Calculated properties

formula	system	theory	remark	result
amorphous SiO2 with 4.1 OH groups per square nanometer	reaction O-H* + O-ZnMe* → (O)2Zn* + CH4 (later ligand exchange; following O-H* + ZnMe2 → O-ZnMe* + CH4; the grafted Zn is bonded to one O of the surface), in-plane supercell area 1.45 nm²	ωB97M-V//r2SCAN+rVV10 with a CCSD(T) cluster correction	r2SCAN+rVV10 missed its lab check on barriers; may be largely strain; one patch of a glass that a learned potential made	barrier height 1.29 eV; energy barrier of the reverse surface reaction, from adsorbed products 1.41 eV
amorphous Al2O3 surface bearing 7.2 OH groups per nm²	reaction B2H6 → B2H6* (in which its B-H bond parts), in-plane cell area 1.11 nm²	rev-vdW-DF2//r2SCAN+rVV10	r2SCAN+rVV10 missed its lab check on barriers; includes a surface proton's move; one patch of a glass that a learned potential made; the slab has a lower form	energy barrier with respect to the adsorbed state 0.40 eV
Si(100)-(2×1), with one H on each dimer atom	etch step (*Ge)(*Si)(*SiH)SiH + HCl(g) → (*Ge)(*SiH)SiHCl + *SiH (HCl breaking the Si-Si back bond; Ge in place of one of the site's Si neighbours), 1.18 nm² cell	RPBE//r2SCAN+rVV10	r2SCAN+rVV10 missed its lab check on barriers; a higher saddle may lie on the way; other bonds change too	reaction barrier with respect to the adsorbed reactant 1.51 eV; E_TS relative to the separated reactants 1.65 eV; barrier height for the reverse reaction 1.47 eV; overall activation barrier (maximum energy increase from any state to a subsequent one) 1.69 eV
H-covered Si(001)-(2×1) with rebonded SB step edges, apart from the reacting sites	reaction SiHCl3(g) → SiHCl2* + Cl* (dissociative adsorption; SiHCl2 goes to the Ge atom and Cl to the Si atom) at two neighbouring rebonded atoms at a step's foot (bare Si and bare Ge), in-plane supercell area 4.73 nm²	HSE06-D3(BJ)//r2SCAN+rVV10	r2SCAN+rVV10 missed its lab check on barriers	activation energy with respect to the adsorbed reactant 0.24 eV; TS energy vs. separated reactants -0.39 eV; reverse activation barrier E_a(rev) 2.14 eV; effective energy barrier (largest climb from any state to any later state on the path) 0.24 eV
chlorine-covered germanium (111) surface	reaction SiH4(g) + Cl* → H* + SiH3Cl(g) (exchange with a surface group; the two bonds swap partners) at a surface Ge atom, in-plane supercell area 1.25 nm²	RPBE//r2SCAN+rVV10	not checked against measurements	activation energy with respect to the adsorbed reactant 2.18 eV; TS energy vs. separated reactants 2.25 eV; energy barrier of the reverse surface reaction, from adsorbed products 2.55 eV; effective energy barrier including the desorption step (largest climb from any state to any later state) 2.25 eV
amorphous HfO2 surface bearing 6.7 OH groups per nm²	reaction Si(nPr)(OMe)3 → Si(nPr)(OMe)2* + OMe* (with further changes of bonds; Si(nPr)(OMe)3 = trimethoxy(propyl)silane), in-plane cell area 1.19 nm²	rev-vdW-DF2//r2SCAN+rVV10	r2SCAN+rVV10 missed its lab check on barriers; a lower path may exist; one patch of a glass that a learned potential made	energy barrier with respect to the adsorbed state 0.79 eV; apparent activation energy relative to the separated reactants -0.42 eV
a-Si3N4 slab terminated by NH2 (4.3 nm⁻²) and NH (4.3 nm⁻²)	reaction N-H* + MoO2(acac)2 → N-MoO2(acac)* + Hacac (MoO2(acac)2 = bis(acetylacetonato)dioxomolybdenum) at a full inhibitor layer of acetylacetone (enol) (bound by Hacac + NH2* → C5H7O2* + NH3; 3.4 per nm²), in-plane cell area 1.16 nm²	r2SCAN+rVV10	not checked against measurements; crowded by its periodic images; from a constrained structure, not a true saddle; its edge-sharing tetrahedra may be unusually reactive; one patch of a glass that a learned potential made; the slab has a lower form	energy barrier with respect to the adsorbed state 4.61 eV